Simulation summary

Q: What does r²SCAN give for orthorhombic PtSn4 (space group Ccce, #68)?
A: The formation energy per atom is -0.22 eV per atom.

Q: What does GGA-PBE give for hexagonal titanium monosulfide (TiS) (space group P-6m2, #187)?
A: The formation energy per atom is -1.49 eV per atom.
Measurements on TiS (P63/mmc) find a formation enthalpy of -63.4 kcal/mol (298 K).